DFT results

Ba2MgGa4Al3 (C222), substitutional indium on the gallium site (InGa) (site 3 of 3), substituted fraction x = 1/12 / r²SCAN / lattice constant a 6.492 Å / lattice constant b 6.532 Å / lattice constant c 11.19 Å / mean distance from the doped site to its 5 nearest neighbours 2.847 Å / change in volume per atom 1.518 %
Zr2Ni4AlSb (C2/m) / PBEsol / density of states within about 0.4 eV of the Fermi level 0.560 states/eV per atom
Ba3ZrRu2O9 (P63/mmc), substitutional tungsten on the ruthenium site (WRu), substituted fraction x = 1/4 / LDA (remark: doubtful: it includes the strain energy of another functional's geometry) / substitution energy -3.88 eV
Sn4GeSSe9 (P1), neutral selenium self-interstitial (Se(i)), 30-atom supercell, referenced to the pure elements / PBEsol+D3(BJ) (remark: doubtful: it includes the strain energy of another functional's geometry) / formation energy 0.34 eV